DFT results

Calculations on the band of the rock of CH3 bonded to Si (mixed with the antisymmetric Si-C stretch of CH3 bonded to Si; the 3rd highest in wavenumber of 3 such; 2 modes per cell) at the reacting site after the step Si-H* + SiMe3(NMe2) → Si-SiMe3* + HNMe2 on H-terminated Si(110) (one H per surface Si atom) (in-plane cell area of 1.3 nm²) with rev-vdW-DF2 (remark: not checked against measurements; the product may have lower forms) yield a surface-normal component of the infrared intensity per cell of 0.1 km/mol.